* In2 La1 in Imma: r²SCAN per-axis rms displacement of La atoms from equilibrium at 298 K 0.094 Å, per-axis rms displacement of In atoms from equilibrium at 298 K 0.110 Å
* Ba2 Cr1 Mo1 O6 in I4/mmm: r2SCAN+U per-axis rms displacement of Ba atoms from equilibrium at 298 K 0.068 Å, per-axis rms displacement of Cr atoms from equilibrium at 298 K 0.055 Å, per-axis rms displacement of Mo atoms from equilibrium at 298 K 0.051 Å, per-axis rms displacement of O atoms from equilibrium at 298 K 0.075 Å
* La2 Mg1 Mn1 O6 in R-3: r2SCAN+U per-axis rms displacement of La atoms from equilibrium at 298 K 0.075 Å, per-axis rms displacement of Mg atoms from equilibrium at 298 K 0.067 Å, per-axis rms displacement of Mn atoms from equilibrium at 298 K 0.056 Å, per-axis rms displacement of O atoms from equilibrium at 298 K 0.092 Å
* Ba2CuO2F in R-3m: r²SCAN per-axis rms displacement of Ba atoms from equilibrium at 298 K 0.126 Å, per-axis rms displacement of Cu atoms from equilibrium at 298 K 0.138 Å, per-axis rms displacement of O atoms from equilibrium at 298 K 0.138 Å, per-axis rms displacement of F atoms from equilibrium at 298 K 0.168 Å
* Cr1 O4 Zr1 in P2/c: r2SCAN+U per-axis rms displacement of Cr atoms from equilibrium at 298 K 0.057 Å, per-axis rms displacement of Zr atoms from equilibrium at 298 K 0.059 Å, per-axis rms displacement of O atoms from equilibrium at 298 K 0.069 Å
* Gd4 O9 Sr3 in R3: r²SCAN per-axis rms displacement of Sr atoms from equilibrium at 298 K 0.095 Å, per-axis rms displacement of Gd atoms from equilibrium at 298 K 0.072 Å, per-axis rms displacement of O atoms from equilibrium at 298 K 0.102 Å
* Al1 F1 O3 Te1 in P2_1/c: r²SCAN per-axis rms displacement of Al atoms from equilibrium at 298 K 0.068 Å, per-axis rms displacement of Te atoms from equilibrium at 298 K 0.065 Å, per-axis rms displacement of O atoms from equilibrium at 298 K 0.085 Å, per-axis rms displacement of F atoms from equilibrium at 298 K 0.081 Å
* AlIrF6 in R-3: r²SCAN per-axis rms displacement of Al atoms from equilibrium at 298 K 0.071 Å, per-axis rms displacement of Ir atoms from equilibrium at 298 K 0.064 Å, per-axis rms displacement of F atoms from equilibrium at 298 K 0.094 Å
* YSn2 in Cmcm: r²SCAN per-axis rms displacement of Y atoms from equilibrium at 298 K 0.086 Å, per-axis rms displacement of Sn atoms from equilibrium at 298 K 0.098 Å
* Ge1 Hf1 S3 in Pnma: r2SCAN+rVV10 per-axis rms displacement of Hf atoms from equilibrium at 298 K 0.108 Å, per-axis rms displacement of Ge atoms from equilibrium at 298 K 0.163 Å, per-axis rms displacement of S atoms from equilibrium at 298 K 0.122 Å
* Pb1 S3 Zr1 in Pnma: r²SCAN per-axis rms displacement of Pb atoms from equilibrium at 298 K 0.157 Å, per-axis rms displacement of Zr atoms from equilibrium at 298 K 0.109 Å, per-axis rms displacement of S atoms from equilibrium at 298 K 0.111 Å
* Ca1 Fe2 O24 P6 Sb2 in R-3: r2SCAN+U per-axis rms displacement of Ca atoms from equilibrium at 298 K 0.115 Å, per-axis rms displacement of Fe atoms from equilibrium at 298 K 0.071 Å, per-axis rms displacement of Sb atoms from equilibrium at 298 K 0.062 Å, per-axis rms displacement of P atoms from equilibrium at 298 K 0.066 Å, per-axis rms displacement of O atoms from equilibrium at 298 K 0.098 Å
* beta-RuP4: r²SCAN per-axis rms displacement of Ru atoms from equilibrium at 298 K 0.050 Å, per-axis rms displacement of P atoms from equilibrium at 298 K 0.060 Å
* NASICON-type Na4Zr2Si3O12: r²SCAN per-axis rms displacement of Na atoms from equilibrium at 298 K 0.163 Å, per-axis rms displacement of Zr atoms from equilibrium at 298 K 0.064 Å, per-axis rms displacement of Si atoms from equilibrium at 298 K 0.075 Å, per-axis rms displacement of O atoms from equilibrium at 298 K 0.120 Å
* Ga1 Mg3 Ni2 in Fd-3m: r²SCAN per-axis rms displacement of Mg atoms from equilibrium at 298 K 0.091 Å, per-axis rms displacement of Ni atoms from equilibrium at 298 K 0.080 Å, per-axis rms displacement of Ga atoms from equilibrium at 298 K 0.079 Å
* Cu1 K1 Se1 in P6_3/mmc: r²SCAN per-axis rms displacement of K atoms from equilibrium at 298 K 0.130 Å, per-axis rms displacement of Cu atoms from equilibrium at 298 K 0.115 Å, per-axis rms displacement of Se atoms from equilibrium at 298 K 0.109 Å
* B1 Co4 Y1 in P6/mmm: r²SCAN per-axis rms displacement of Y atoms from equilibrium at 298 K 0.078 Å, per-axis rms displacement of Co atoms from equilibrium at 298 K 0.071 Å, per-axis rms displacement of B atoms from equilibrium at 298 K 0.075 Å
* GdY7O12 in I212121: r²SCAN per-axis rms displacement of Gd atoms from equilibrium at 298 K 0.062 Å, per-axis rms displacement of Y atoms from equilibrium at 298 K 0.063 Å, per-axis rms displacement of O atoms from equilibrium at 298 K 0.075 Å
* Lu2 O4 Sr1 in Fd-3m: r²SCAN per-axis rms displacement of Sr atoms from equilibrium at 298 K 0.079 Å, per-axis rms displacement of Lu atoms from equilibrium at 298 K 0.070 Å, per-axis rms displacement of O atoms from equilibrium at 298 K 0.081 Å
* F6 Ge2 Mn1 in P2_1/c: r2SCAN+U per-axis rms displacement of Mn atoms from equilibrium at 298 K 0.145 Å, per-axis rms displacement of Ge atoms from equilibrium at 298 K 0.163 Å, per-axis rms displacement of F atoms from equilibrium at 298 K 0.183 Å
* Cr4 Cu1 S8 Zn1 in F-43m: r²SCAN per-axis rms displacement of Cu atoms from equilibrium at 298 K 0.094 Å, per-axis rms displacement of Zn atoms from equilibrium at 298 K 0.091 Å, per-axis rms displacement of Cr atoms from equilibrium at 298 K 0.080 Å, per-axis rms displacement of S atoms from equilibrium at 298 K 0.081 Å
* beta-Ca2SiO4 in P2_1/c: r²SCAN per-axis rms displacement of Ca atoms from equilibrium at 298 K 0.083 Å, per-axis rms displacement of Si atoms from equilibrium at 298 K 0.065 Å, per-axis rms displacement of O atoms from equilibrium at 298 K 0.091 Å
* Ba1 Cu1 P1 in P-6m2: r²SCAN per-axis rms displacement of Ba atoms from equilibrium at 298 K 0.093 Å, per-axis rms displacement of Cu atoms from equilibrium at 298 K 0.097 Å, per-axis rms displacement of P atoms from equilibrium at 298 K 0.088 Å
* high-pressure clinoenstatite (MgSiO3) in C2/c: r²SCAN per-axis rms displacement of Mg atoms from equilibrium at 298 K 0.074 Å, per-axis rms displacement of Si atoms from equilibrium at 298 K 0.058 Å, per-axis rms displacement of O atoms from equilibrium at 298 K 0.071 Å